First-principles data

When orthorhombic LiScSi$_2$ [Cmcm] is calculated with r2SCAN, the shear modulus is 40 GPa and the Young's modulus is 95 GPa.

We ran r2SCAN+rVV10 on orthorhombic ScYZn [Pnma] and found that its shear modulus is 40 GPa and its Young's modulus is 99 GPa.

When zinc-blende GaP [F-43m] is calculated with r2SCAN, the lattice thermal conductivity in its best direction at 300 K by the Boltzmann equation in r2SCAN is 102.06 W/(m K).

We ran r2SCAN+rVV10 on orthorhombic Ga$_2$LuPd(041) surface [Cmcm] and found that its work function is 4.06 eV.

We ran linear response in r2SCAN on tetragonal As$_3$In$_4$Se [I-42m] and found that its electron-phonon coupling λ is 0.36.

We ran r2SCAN+rVV10 on tetragonal CdHg$_4$Se$_5$ [I-4m2] and found that its volume is 28.9 Å³ per atom.

We ran r2SCAN+U on monoclinic Ba$_8$Cu$_{12}$Gd$_4$O$_{27}$ [C2/m] and found that its density is 6.86 g/cm³, its energy above competing phases is 9 meV/atom and its states at Fermi level is 0.12 per eV per atom.

When monoclinic C$_4$Ta$_2$Ti$_3$ [C2/m] is calculated with r2SCAN, the net magnetic moment is 0.00 μB per atom.

When tetragonal AsBrCd$_2$ [I-42d] is calculated with HSE06, the calculated least direct gap is 1.46 eV.

When cubic Al$_2$NZr$_3$(211) surface [P4$_1$32] is calculated with r2SCAN, the surface energy is 1.91 J/m².

We ran r2SCAN+U on ScCrO4 [Cmm2] and found that its bulk modulus is 149 GPa.

When tetragonal SnTeZr [P4/nmm] is calculated with r2SCAN, the calculated band gap is 0.00 eV.

We ran r2SCAN+rVV10 on triclinic Bi$_4$Na$_2$O$_7$(001) surface [P-1] and found that its ionization potential is 4.31 eV.

We ran r2SCAN+rVV10 on AgRhS2 [P21/m] and found that its density is 5.99 g/cm³, its energy above competing phases is -5 meV/atom and its cohesive energy is 4.24 eV/atom.

When tetragonal CdMgSe$_4$Zn$_2$ [I-42m] is calculated with r2SCAN, the bulk modulus is 57 GPa.

We ran optB86b-vdW on YAgSb2 [P4/nmm] and found that its net magnetic moment is 0.00 μB per atom.

When monoclinic Dy$_6$IrSe$_5$ [C2/m] is calculated with r2SCAN (remark: 4f moments left out), the net magnetic moment is 0.00 μB per atom.

When tetragonal AmO$_6$Sr$_2$Zr [P4/mmm] is calculated with r2SCAN, the volume is 15.4 Å³ per atom.

We ran r2SCAN on Mg8Ag [Cmcm] and found that its formation energy is -0.04 eV per atom.

When triclinic Mo$_2$RuSe$_4$ [P-1] is calculated with r2SCAN+rVV10, the lattice thermal conductivity in its best direction at 300 K by the Boltzmann equation in r2SCAN is 11.15 W/(m K).

When tetragonal Mg$_2$ScZn [I4/mmm] is calculated with phonons alone in r2SCAN, at 300 K, the mean free path of electrons at 300 K in r2SCAN, with any correction for spin-orbit coupling is 13.9 nm and the phonon-limited resistivity at 300 K in r2SCAN, with any correction for spin-orbit coupling is 15.68 μΩ cm.

When rhombohedral B$_3$Mo [R-3m] is calculated with r2SCAN with the coupling to phonons, the Sommerfeld coefficient γ in r2SCAN, with any correction for spin-orbit coupling is 1.33 mJ/(mol K²).

When tetragonal Bi$_2$O$_5$Rb$_2$ [P4/mmm] is calculated with r2SCAN+rVV10, the formation energy is -1.35 eV per atom.

When hexagonal AlCaNi$_2$ [P6$_3$/mmc] is calculated with phonons alone in r2SCAN, at 300 K, the mean free path of electrons at 300 K in r2SCAN, with any correction for spin-orbit coupling is 9.1 nm and the phonon-limited resistivity at 300 K is 10.93 μΩ cm.